Calculated properties

At the r2SCAN level, Nb6VAl in Cmmm shows an electronic DOS in a window of about ±0.2 eV centered on the Fermi energy of 1.100 states/eV per atom.
According to PBEsol, In4AsP3 in Pm-3m (-1% uniaxial strain along [110]) has an electronic DOS in a window of about ±0.2 eV centered on the Fermi energy of 0.567 states/eV per atom, an E_strained − E_unstrained of 0.471 meV per atom and a uniaxial stress (tension positive) of -0.775 GPa.
At the r2SCAN level, Ta2CO in P3m1 shows an electronic DOS in a window of about ±0.2 eV centered on the Fermi energy of 0.139 states/eV per atom, a ħω_p (directional average) of 2.324 eV, an in-plane Drude plasma frequency of 2.648 eV, a Drude ħω_p (c-axis component) of 1.476 eV, a (ρλ)_avg over directions of 48.48 10⁻¹⁶ Ω m² and a ρ0λ within the basal plane of 38.04 10⁻¹⁶ Ω m².
According to PBEsol, Cr5Pt in Cmmm (remark: doubtful) has an electronic DOS in a window of about ±0.2 eV centered on the Fermi energy of 0.713 states/eV per atom, a near-EF spin polarization of 30.70 %, a VRH shear modulus G of 102.0 GPa, an isotropic Young's modulus in the Voigt–Reuss–Hill (VRH) scheme of 262.4 GPa, a largest on-site spin moment of 1.907 μB and an isotropic Poisson ratio (VRH) of 0.285.
According to optB86b-vdW, Mg2HfPt3 in P4/mmm has an electronic DOS in a window of about ±0.2 eV centered on the Fermi energy of 0.398 states/eV per atom.
At the PBEsol+SOC level, ScRh2Ag in P4/mmm shows an electronic DOS in a window of about ±0.2 eV centered on the Fermi energy of 1.251 states/eV per atom.
At the HSE06 level, SrPt3In2 in P6/mmm (same cell size and shape as SrPt3Al2) (remark: doubtful) shows an electronic DOS in a window of about ±0.2 eV centered on the Fermi energy of 0.266 states/eV per atom.
At the LDA level, MgTiZr2C in P4/mmm (same cell size and shape as MgScZr2C) shows an electronic DOS in a window of about ±0.2 eV centered on the Fermi energy of 0.651 states/eV per atom.
At the HSE06 level, Ta3Ni in Pm-3n shows an electronic DOS in a window of about ±0.2 eV centered on the Fermi energy of 0.677 states/eV per atom.
According to PBEsol, LaCoAl6 in P4/mmm has an electronic DOS in a window of about ±0.2 eV centered on the Fermi energy of 0.419 states/eV per atom, a VRH shear modulus G of 56.97 GPa, an isotropic Young's modulus in the Voigt–Reuss–Hill (VRH) scheme of 141.6 GPa, a second-order elastic constant C11 of 163.9 GPa, a second-order elastic constant C12 of 51.45 GPa and a second-order elastic constant C13 of 57.09 GPa.
At the PBEsol level, Ti2GaN in R-3m shows an electronic DOS in a window of about ±0.2 eV centered on the Fermi energy of 0.430 states/eV per atom, an average electron speed at the Fermi level of 3.155 10⁵ m/s, a VRH shear modulus G of 103.5 GPa, an isotropic Young's modulus in the Voigt–Reuss–Hill (VRH) scheme of 257.3 GPa, a ħω_p (directional average) of 3.611 eV and an in-plane Drude plasma frequency of 3.568 eV.
According to LDA, ZrAgAl in P-6m2 (-0.75% strain applied along the [0001] axis) has an electronic DOS in a window of about ±0.2 eV centered on the Fermi energy of 0.727 states/eV per atom and an average electron speed at the Fermi level of 3.478 10⁵ m/s.
At the HSE06 level, NbRuRhPt in Pmmm shows an electronic DOS in a window of about ±0.2 eV centered on the Fermi energy of 0.323 states/eV per atom and an average electron speed at the Fermi level of 6.973 10⁵ m/s.
At the PBEsol level, ordered PbGe0.5Sn0.5 in P3m1 ((0001) biaxial strain, ε = -0.8%) shows an electronic DOS in a window of about ±0.2 eV centered on the Fermi energy of 0.191 states/eV per atom, an E_strained − E_unstrained of 1.014 meV per atom and a mean biaxial stress (tension positive) of -0.620 GPa.
At the SCAN level, SrIrGa3 in I4mm shows an electronic DOS in a window of about ±0.2 eV centered on the Fermi energy of 0.471 states/eV per atom.
At the LDA level, Mg2AuNi in P4/mmm shows an electronic DOS in a window of about ±0.2 eV centered on the Fermi energy of 0.437 states/eV per atom and an average electron speed at the Fermi level of 7.252 10⁵ m/s.
At the PBEsol level, TaMo2 in Cmcm (on the lattice of WMo2) shows an electronic DOS in a window of about ±0.2 eV centered on the Fermi energy of 0.486 states/eV per atom, a ħω_p (directional average) of 7.728 eV and a (ρλ)_avg over directions of 7.148 10⁻¹⁶ Ω m².
At the r²SCAN+rVV10 level, Mn2CoGe in F-43m ([110]–[001] shear strain: +4.5%) (remark: doubtful: the run may have ended in a false, metastable or unconverged electronic or spin state) shows an electronic DOS in a window of about ±0.2 eV centered on the Fermi energy of 0.530 states/eV per atom, an average electron speed at the Fermi level of 3.935 10⁵ m/s, a near-EF spin polarization of -29.00 %, a largest on-site spin moment of 3.762 μB, an E_strained − E_unstrained of 6.097 meV per atom and a shear stress σs of 3.415 GPa.
At the SCAN level, lanthanum digermanide in R-3m shows an electronic DOS in a window of about ±0.2 eV centered on the Fermi energy of 0.578 states/eV per atom and an average electron speed at the Fermi level of 4.747 10⁵ m/s.
According to r²SCAN+rVV10, HfNiSi4 in R-3m (remark: doubtful: the average over energy may be far from the value at the Fermi level itself, and can even change the other way) has an electronic DOS in a window of about ±0.2 eV centered on the Fermi energy of 0.310 states/eV per atom.
At the HSE06 level, TaMoW2 in P2/m shows an electronic DOS in a window of about ±0.2 eV centered on the Fermi energy of 0.308 states/eV per atom and an average electron speed at the Fermi level of 7.856 10⁵ m/s.
At the PBEsol+SOC level, TiCuAl in P63/mmc shows an electronic DOS in a window of about ±0.2 eV centered on the Fermi energy of 0.968 states/eV per atom.
According to optB88-vdW, Ca2YGa3 in P4/mmm has an electronic DOS in a window of about ±0.2 eV centered on the Fermi energy of 0.461 states/eV per atom.
At the HISS level, IrPt in P4/mmm shows an electronic DOS in a window of about ±0.2 eV centered on the Fermi energy of 0.898 states/eV per atom.